Crystal & Symmetry & System & Method & Result \\
\hline
Nb2RhAl3 & P63/mmc & - & r2SCAN & a 5.203 Å; c 7.888 Å \\
Fe$_{3}$Ni$_{4}$Pd & Pmma, orthorhombic & Co$_{\mathrm{Fe}}$ (site 3 of 3), substituted fraction x = 1/12 & r2SCAN & a 8.267 Å; b-axis length 5.114 Å; c 4.395 Å; avg. dopant–NN distance (12 neighbors) 2.536 Å; volumetric strain based on volume per atom -0.204 % \\
RhSn$_{2}$ & I4/mcm, tetragonal & As$_{\mathrm{Sn}}$, 25% As doping & r2SCAN & a 6.300 Å; c 5.728 Å; avg. dopant–NN distance (15 neighbors) 3.190 Å; volumetric strain based on volume per atom -3.850 % \\
Mg2ZrFeRh4 & P4/mmm & - & PBEsol & a 4.363 Å; c 6.215 Å; D$_{calc}$ 8.523 g cm⁻³; mean NN distance 2.657 Å; mean interatomic distance between zirconium and its 8 nearest neighbouring atoms 2.722 Å \\
Sc4Ge2Sb & I-42d & Ga substituting for Sb, 1 in 4 & r2SCAN & a 8.415 Å; c 8.305 Å; avg. dopant–NN distance (8 neighbors) 2.881 Å; volumetric strain based on volume per atom -1.022 % \\
Ta4WC2N3 & P3m1 & - & r2SCAN & a 2.953 Å; c 14.37 Å \\
Fe$_{2}$Pt & Pnma, orthorhombic & - & r2SCAN & a 5.299 Å; b-axis length 3.793 Å; c 7.979 Å \\
Co$_{2}$MoSi$_{3}$ & R3m, rhombohedral & - & PBEsol & a 3.804 Å; c 18.96 Å; D$_{calc}$ 6.250 g cm⁻³; mean NN distance 2.320 Å; closest atom–atom distance 2.304 Å \\
alpha-cristobalite GeO$_{2}$ & P4$_{1}$2$_{1}$2, tetragonal & Ta$_{\mathrm{Ge}}$, substituted fraction x = 1/8 & r2SCAN & a 5.146 Å; c 7.210 Å; avg. dopant–NN distance (4 neighbors) 1.850 Å; volumetric strain based on volume per atom 8.092 % \\
CuGaPd$_{2}$Sc$_{4}$ & R$\bar{3}$m, rhombohedral & - & r2SCAN & a 4.660 Å; c 22.86 Å \\
Pt3Cu8 & C2/m & Al substituting for Pt (next to 11 Cu and 1 Pt), 1 in 9 & r2SCAN & a 8.220 Å; b-axis length 3.696 Å; c 9.443 Å; avg. dopant–NN distance (12 neighbors) 2.588 Å; volumetric strain based on volume per atom -0.428 % \\
Mo$_{2}$Ta & P4/mmm, tetragonal & - & r2SCAN & a 3.193 Å; c 9.595 Å \\
HfN$_{6}$Nb$_{3}$Ta$_{2}$ & P$\bar{6}$m2, hexagonal & - & r2SCAN & a 2.986 Å; c 16.74 Å \\
chalcopyrite ZnGeAs2 & I-42d & Si substituting for Zn, 1 in 16 & r2SCAN & a 5.684 Å; c 11.26 Å; avg. dopant–NN distance (4 neighbors) 2.412 Å; volumetric strain based on volume per atom 0.980 % \\
ordered PbSe$_{0.4}$Te$_{0.6}$ & R$\bar{3}$m, rhombohedral & - & HSE06 & a 7.810 Å; b-axis length 4.509 Å; c 18.59 Å; D$_{calc}$ 8.077 g cm⁻³; mean NN distance 3.174 Å; β (conventional cell) 98.05 deg \\
Mn2ZnC & R-3m & point defect P_C, 1-in-7 replacement & r2SCAN & a 2.903 Å; c 19.27 Å; avg. dopant–NN distance (6 neighbors) 2.188 Å; volumetric strain based on volume per atom 3.912 % \\